Simulation summary

crystal & space group & system & theory & electron affinity (EA) [eV] \\
\hline
YZnPS & R-3m & sheet, 2 layers & HSE06+D3 & 4.8 \\
Cd$_3$Hg$_2$STe$_4$ & P1 & (010) face, 4.5 Å slab & vdW-DF2 & 4.1 \\
ZrTeS$_4$ & P2/m & two-dimensional crystal, 3-layer stack & LDA & 5.1 \\
SrPdF$_6$ & R$\bar{3}$m & (11$\bar{2}$0) face, 10.9 Å slab & HISS & 6.2 \\
MgCd$_3$Se$_3$Te & P3m1 & (11$\bar{2}$0) face, 6.5 Å slab & PBEsol & 3.8 \\
BaAuSbTe$_3$ & P2$_1$/m & (010) face, 6.7 Å slab & HSE06 & 3.5 \\
CsBrF$_6$ (cesium hexafluorobromate) & R$\bar{3}$m & (11$\bar{2}$0) face, 5.8 Å slab & r²SCAN & 4.0 \\
Sc$_2$Bi$_2$Sb$_2$Te$_9$ & - & two-dimensional crystal & PBEsol & 4.3 \\
BaCuBSe3 & C2/m & (001) surface, 7.1 Å film & HSE06 & 2.8 \\
CsPb$_2$Cl$_5$ & Immm & (100) face, 8.7 Å slab & r²SCAN & 2.9 \\
Cu$_2$SnS$_2$Se & Cmc2$_1$ & (110) face, 5.8 Å slab & WC & 4.4 \\
CaSn2S3 & I4/mmm & (110) surface, 11.4 Å film & optB88-vdW & 3.0 \\
aluminium trichloride & - & freestanding sheet & r²SCAN & 2.0 \\
Cs$_2$MgI$_4$ & I4/mmm & (100) face, 8.7 Å slab & PBEsol+D3 & 2.4 \\
PbO (lead(II) oxide) & P2$_1$2$_1$2$_1$ & (100) face, 7.9 Å slab & PBEsol & 3.2 \\
Na$_2$TlNbO$_4$ & I$\bar{4}$2m & (100) face, 14.7 Å slab & HSE06 & 3.1 \\